Ga3 Ru1 Sr2 [P6_3/mmc] by r2SCAN => shear modulus 37.0 GPa, Young's modulus 90.9 GPa, Poisson ratio 0.23, density 6.21 g/cm³, hydrostatic bulk modulus 51.5 GPa, universal anisotropy index 0.58
Ir2In2Ga [Immm] by r2SCAN => shear modulus 63.1 GPa, Young's modulus 167 GPa, Poisson ratio 0.32, density 12.7 g/cm³, hydrostatic bulk modulus 154 GPa, universal anisotropy index 0.55
Ge1 La1 Mn2 Si1 [I4mm] by r2SCAN => shear modulus 62.4 GPa, Young's modulus 149 GPa, Poisson ratio 0.20, density 6.07 g/cm³, hydrostatic bulk modulus 82.4 GPa, universal anisotropy index 0.11
Au3 Ca1 Pd2 [P6/mmm] by r2SCAN => shear modulus 45.3 GPa, Young's modulus 121 GPa, Poisson ratio 0.33, density 12 g/cm³, hydrostatic bulk modulus 121 GPa, universal anisotropy index 0.18
As1 Cd1 P1 Sr2 [Cmc2_1] by r²SCAN+rVV10 => shear modulus 30.0 GPa, Young's modulus 74.5 GPa, Poisson ratio 0.24, density 4.73 g/cm³, hydrostatic bulk modulus 47.2 GPa, universal anisotropy index 0.34
La2 P1 Pt3 [Fmmm] by r2SCAN => shear modulus 30.5 GPa, Young's modulus 84.3 GPa, Poisson ratio 0.38, density 11.2 g/cm³, hydrostatic bulk modulus 115 GPa, universal anisotropy index 0.51
Ir1 Ni6 Rh1 [P-6m2] by r2SCAN => shear modulus 73.6 GPa, Young's modulus 200 GPa, Poisson ratio 0.36, density 11.6 g/cm³, hydrostatic bulk modulus 238 GPa, universal anisotropy index 0.63
Au2 Ba4 Pd1 [C2/m] by r2SCAN => shear modulus 8.2 GPa, Young's modulus 21.9 GPa, Poisson ratio 0.33, density 6.09 g/cm³, hydrostatic bulk modulus 21.4 GPa, universal anisotropy index 0.65